Calculated properties

| crystal | space group | case | theory | electron affinity χ [eV] | measured |
|---|---|---|---|---|---|
| SnPbSeTe | P4/nmm | (100) surface, 6.6 Å film | LDA | 4.3 | - |
| (11-20) ordered InP0.5As0.5 surface | R3m | 6.4-Å-thick slab | LDA | 4.6 | - |
| (101) Ni1 O1 surface | P4_2/mmc | 12.1-Å-thick slab | PBEsol+U | 4.8 | Ni1 O1 (Fm-3m): electron affinity = 1.8 eV |
| (001) B1 PbSe surface | - | 15.4-Å-thick slab | HSE06 | 3.6 | PbSe (Fm-3m): electron affinity = 4.2 eV |